orthorhombic Cu2NiCo2 (space group Immm, No. 71) was studied in PBEsol, where its magnetization M equals 0.71 μB per atom.
the FeSi-type AlPd (001) surface (t_film = 4.9 Å) was studied in PBEsol, where its D(E) averaged from about 0.2 eV below to about 0.2 eV above EF equals 0.539 states/eV per atom.
Within PBEsol, tetragonal SnHfO4 (space group P-4m2, No. 115) is found to have an atomic volume of 11.2 Å3/atom.
The (110) surface of RuNi2Si6 (space group Immm) (6.3 Å film) was studied in RPBE (remark: doubtful: it includes the strain energy of another functional's geometry), where its E_surf equals 1.07 J m⁻².
Within PBEsol, a V_N⁰ center (site 4 of 6) in trigonal AlGaN2 (space group P3m1, No. 156) (48-atom supercell) (remark: doubtful) is found to have a cell spin magnetic moment of 0.188 Bohr magnetons and a maximum site-projected spin moment of 0.026 Bohr magnetons.
Within PBE, the monoclinic MoW2N3 (010) surface (space group Cm, No. 8) (t_film = 8.6 Å) is found to have a D(E) averaged from about 0.2 eV below to about 0.2 eV above EF of 0.549 states/eV per atom.
Within LDA, the hexagonal Na3P (0001) surface (space group P63/mmc, No. 194) (t_film = 13.2 Å) is found to have an E_surf of 0.44 J m⁻².
Within HSE06@PBE, the cubic Na3SbS4 (001) surface (t_film = 10.7 Å) is found to have a calculated energy gap of 3.17 eV.